B1 neptunium monoselenide
functional: GGA-PBEsol
D(E) averaged from about 0.2 eV below to about 0.2 eV above EF: 3.468 states/eV per atom
⟨vF⟩: 1.042 10⁵ m/s
spin polarization around the Fermi energy: 82.76 %
arithmetic mean of the Voigt and Reuss shear moduli: 43.03 GPa
Young's modulus E in the Hill approximation: 111.3 GPa
elastic modulus C11: 263.1 GPa

GaAg7 (Fmmm)
functional: r²SCAN+SOC
D(E) averaged from about 0.2 eV below to about 0.2 eV above EF: 0.271 states/eV per atom

Zr3Ti3CoSeS (P-6)
functional: GGA-PBEsol
D(E) averaged from about 0.2 eV below to about 0.2 eV above EF: 0.737 states/eV per atom
arithmetic mean of the Voigt and Reuss shear moduli: 82.10 GPa
Young's modulus E in the Hill approximation: 208.4 GPa
elastic modulus C11: 243.2 GPa
elastic modulus C12: 89.16 GPa
elastic modulus C13: 112.1 GPa

NiAs-type ScTe (P63/mmc), +2.25% shear strain between [1-100] and [11-20]
functional: DFT-LDA
D(E) averaged from about 0.2 eV below to about 0.2 eV above EF: 0.882 states/eV per atom

Pt4YCa3 (I4/mmm)
functional: M11-L
D(E) averaged from about 0.2 eV below to about 0.2 eV above EF: 0.338 states/eV per atom

TiPdAu (I4mm)
functional: HSE
D(E) averaged from about 0.2 eV below to about 0.2 eV above EF: 0.317 states/eV per atom
⟨vF⟩: 5.578 10⁵ m/s

Ag3Co6Ru (P3m1)
functional: GGA-PBEsol
D(E) averaged from about 0.2 eV below to about 0.2 eV above EF: 0.776 states/eV per atom
spin polarization around the Fermi energy: -34.15 %
maximum site-projected spin moment: 1.762 μB

PbFe5 (P4/mmm)
functional: GGA-PBEsol
D(E) averaged from about 0.2 eV below to about 0.2 eV above EF: 0.795 states/eV per atom
spin polarization around the Fermi energy: -25.81 %
arithmetic mean of the Voigt and Reuss shear moduli: 43.91 GPa
Young's modulus E in the Hill approximation: 117.4 GPa
elastic modulus C11: 164.8 GPa
elastic modulus C12: 104.9 GPa